First-principles data

According to rev-vdW-DF2//r2SCAN+rVV10, ZrN(100) slab, initially bare, with S surface coverage of 2.4 atoms per square nanometre (0.84 nm² surface cell) has a Φ of 4.95 eV and a work function change upon surface modification of 2.23 eV. At the RPBE on rescaled r2SCAN geometries level, a freestanding (101̄1) thin film (t = 0.78 nm) of hexagonal NbSi₂ (niobium disilicide) in P6₂22, hexagonal (20 atomic planes, both surfaces truncated at the Si plane 0.67 Å above the next Si plane) (remark: this method missed its lab check on elements' work functions; partly reconstructed from the ideal cut) shows a work function Φ of 4.85 eV. According to RPBE//r2SCAN+rVV10, initially unpassivated rhodium (111) surface with sulfur adsorbed to an areal density of 1.3 atoms/nm² (0.75 nm² surface cell) (remark: r2SCAN+rVV10 missed its lab check on level shifts; r2SCAN+rVV10's magnetism here may be an artefact) has a Φ of 5.01 eV and a work function change upon surface modification of 0.03 eV. At the rev-vdW-DF2//r2SCAN+rVV10 level, initially unpassivated tungsten (110) surface with sulfur adsorbed to an areal density of 3.5 atoms/nm² (0.85 nm² surface cell) (remark: r2SCAN+rVV10 missed its lab check on level shifts) shows a Φ of 4.92 eV and a work function change upon surface modification of -0.08 eV. At the rev-vdW-DF2 level, CO adsorbates on θ-CuAl₂(101) with Al/Cu termination (surface cell area 1.41 nm²) (remark: the surface itself rearranges; at best metastable in rev-vdW-DF2; a forced packing, past saturation) shows a work function at a coverage of 17.1 per nm² of 5.21 eV and a q_Bader per adsorbate (average, 17.1 nm⁻²) of -1.01 e. At the PBEsol on rescaled r2SCAN geometries level, a freestanding (101̄0) thin film (t = 0.72 nm) of hexagonal Re (rhenium) in P6₃/mmc, hexagonal (6 atomic planes, both surfaces ending in Re 0.80 Å above the adjacent plane as cut) (remark: this method missed its lab check on elements' work functions) shows a work function Φ of 4.78 eV. According to PBEsol on rescaled r2SCAN geometries, a free-standing 1.56 nm diameter [2-1-10] nanowire of TaN in P-6m2 (52 atoms per repeat, as Ta26N26) (remark: this method missed its lab check on elements' work functions) has a work function Φ of 4.54 eV. According to rev-vdW-DF2, a layer of adsorbed C₂H₅ on the Al/Cu-terminated (001) facet of η2-CuAl (lattice axes ordered b < c < a) (surface cell area 1.23 nm²) (remark: the surface itself rearranges; a forced packing, past saturation) has a work function at a coverage of 8.9 per nm² of 4.37 eV and a q_Bader per adsorbate (average, 8.9 nm⁻²) of -0.66 e. According to r²SCAN, a freestanding (001) thin film (t = 0.59 nm) of tetragonal TaAs (tantalum arsenide) in I4₁md, tetragonal (4-atomic-layer slab, asymmetric termination, ordered H adsorption on the Ta-terminated top side at a coverage of 8.4 × 10¹⁴ atoms/cm²) (remark: this method missed its lab check on elements' work functions; magnetic here, unlike the bulk, perhaps spuriously) has a mean work function φ (upper and lower surfaces) of 5.23 eV. According to r²SCAN, a free-standing [101̄0] nanowire (d = 0.44 nm) of trigonal Ta₂N (ditantalum nitride) in P3̄m1, trigonal (6 atoms/cell, cell formula Ta₄N₂) (remark: this method missed its lab check on elements' work functions; magnetic here, unlike the bulk, perhaps spuriously; counted from a Fermi level inside its gap) has a work function Φ of 3.23 eV. According to RPBE on rescaled r2SCAN geometries, a free-standing [110] nanowire (d = 0.65 nm) of tetragonal Ta₂Si (ditantalum silicide) in I4/mcm, tetragonal (18 atoms/cell, cell formula Ta₁₂Si₆) (remark: this method missed its lab check on elements' work functions; counted from a Fermi level inside its gap) has a work function Φ of 3.73 eV. At the rev-vdW-DF2 level, an adlayer of N(CH3)2 on Al-terminated D023-ZrAl3(110) (1.47 nm² cell) shows a work function at a coverage of 2.7 per nm² of 3.41 eV, a q_Bader per adsorbate (average, 2.7 nm⁻²) of -0.90 e, a work function at a coverage of 3.4 per nm² of 3.50 eV, a q_Bader per adsorbate (average, 3.4 nm⁻²) of -0.88 e, a work function at a coverage of 4.1 per nm² of 3.58 eV and a q_Bader per adsorbate (average, 4.1 nm⁻²) of -0.86 e. According to RPBE//r2SCAN+rVV10, initially bare Nb(110), after adsorbing 4.3 N per nm² (0.92 nm² cell) (remark: r2SCAN+rVV10 missed its lab check on level shifts) has a Φ of 4.06 eV and a work function change upon surface modification of -0.33 eV. At the rev-vdW-DF2 level, Ir(100) with a 1,5-cyclooctadiene adlayer (1.19 nm² cell, cod: 1,5-cyclooctadiene) (remark: lies above a mixture of thinner and denser layers in rev-vdW-DF2) shows a work function at a coverage of 2.5 per nm² of 4.25 eV and a q_Bader per adsorbate (average, 2.5 nm⁻²) of -0.16 e. According to r²SCAN, a freestanding (112̄0) thin film (t = 0.8 nm) of trigonal Al₃Ni₂ in P3̄m1, trigonal (4-layer slab) (remark: this method missed its lab check on elements' work functions) has a work function Φ of 4.75 eV. At the r²SCAN level, a freestanding (101) thin film (t = 0.38 nm) of tetragonal W₂N (ditungsten nitride) in I4₁/amd, tetragonal (6 layers of atoms, both sides ending in W and cut 0.94 Å out from the next N/W plane) (remark: this method missed its lab check on elements' work functions) shows a work function Φ of 4.26 eV.